DFT results

At the r2SCAN with HSE06's shift level, amorphous Si47Y39Al14 oxide (remark: a learned potential made the glass) shows a calculated Tauc gap of 6.45 eV and a n(633 nm) of 1.723.
At the r2SCAN with HSE06's shift level, lanthanum hafnium oxide glass (Hf/(La+Hf) = 0.27) (remark: a learned potential made the glass) shows a calculated Tauc gap of 5.10 eV and a n(633 nm) of 2.069.